DFT results

r²SCAN+rVV10 gives Cs2NiP2S6 in P21/c, monoclinic (at T = 300 K) a third-order anharmonic force in classically sampled thermal configurations as a percent of the harmonic force of 18, a 100 × τ_4ph⁻¹/τ_total⁻¹ for heat-carrying modes of 15 and a coherence contribution to lattice thermal conductivity in percent of 12.